- freestanding (101)-oriented tetragonal Hf₀.₅Zr₀.₅O₂ (P42/nmc) thin film with a thickness of 6 cation layers, indexed on a 3.6 × 3.6 × 5.2 Å cell, Hf and Zr in alternate planes, bare, doped with 2 N for O and 1 O vacancy per 45 Å² cell, dopants in the outermost cation layer: one-shot HSE06 on r2SCAN+rVV10 orbitals and geometries (remark: not checked against measurements; the doped film is only metastable) N solution energy E_sol (NH₃ as source, H₂O as by-product) 2.350 eV per N
- freestanding HfO₂ membrane with (001) faces and 6 cation layers, derived from the monoclinic P21/c polymorph, 2×1 cell, bare, doped with 2 N for O and 1 O vacancy per 53 Å² cell, dopants in the middle layers: PBEsol on r2SCAN+rVV10 geometries (remark: not checked against measurements) N solution energy E_sol (NH₃ as source, H₂O as by-product) 3.051 eV per N, absolute difference in vacuum-level step between the doped and undoped films 0.12 eV
- vacuum-separated ZrO₂ (100) slab containing 6 cation planes and constructed from the non-centrosymmetric orthorhombic structure (space group Pca2_1), polar axis c, 1×2 cell, bare, doped with 2 N for O and 1 O vacancy per 51 Å² cell, dopants in the outermost cation layer: LDA on r2SCAN+rVV10 geometries (remark: not checked against measurements; the doped film is only metastable) N solution energy E_sol (NH₃ as source, H₂O as by-product) 2.755 eV per N, change in vacuum-level offset upon doping (face nearer the dopants minus far face) -0.54 eV